{"formula": "amorphous InGaZnO4 generated with a cooling rate of 3 K/ps", "case": "Ga atom (bonded to 4 O; 2.46 Å from the defect) at an O vacancy holding two H (charge +2; as one H on metal and a hydroxyl; the missing O was bonded to 2 In, 1 Ga and 1 Zn; nearest metals Ga at 1.9 Å, Zn at 2.1 Å, In at 2.3 Å, In at 2.5 Å and Zn at 3.3 Å)", "xc": "r2SCAN meta-GGA", "remark": "not checked against measurements; a learned potential made the glass; without the cell's charged background, about 0.2 eV higher per unit of positive charge; with the core hole its sign may differ", "initial-state Ga 1s binding-energy shift (relative to its element's mean in the defect-free film) [eV]": 0.34, "initial-state Ga 1s binding-energy shift (relative to the same atom without the defect) [eV]": 0.34}